tetragonal germania, pair made of As incorporated on the Ge sublattice and Si incorporated on the Ge sublattice, charge 0, spin 1/2, about C2v symmetry, nucleus: Ge with 6 O at 1.86 to 1.91 Å, 3.48 Å from the atom with the most spin, mean of 2 alike
functional: PBEsol on HSE06 geometries
remark: this charge is never the stable one
quadrupole coupling eQVzz/h of ⁷³Ge: 16.3 MHz
net spin on the atom (in its Voronoi cell): 0.007 electrons